Simulation summary

## trigonal Pb3Si2GeC6 [P31m]
PBE results
crystal density: 7.745 g/cm³
mean nearest-neighbour (NN) spacing: 2.000 angstrom
unit-cell parameter a: 5.956 angstrom
lattice parameter c: 5.740 angstrom
mean interatomic distance between silicon and its 4 nearest neighbouring atoms: 1.979 angstrom
mean interatomic distance between germanium and its 4 nearest neighbouring atoms: 2.112 angstrom